Computed values

Crystal	Case	Theory	Remark	Quadrupole coupling C_Q of ¹⁷O [MHz]
InGaZnO4 in a low-density amorphous state at 5.53 g/cm³	O atom (bonded to 1 In, 1 Ga and 1 Zn; to 2 In, 1 Ga and 1 Zn without the defect; 2.95 Å from the defect) at an O vacancy (charge +2; the missing O was bonded to 1 In and 2 Ga; nearest metals In at 2.3 Å, Ga at 2.5 Å, Zn at 2.9 Å, Ga at 3.1 Å and Ga at 3.5 Å)	HSE06 on r2SCAN geometries	such values missed their lab check; a learned potential made the glass	4.21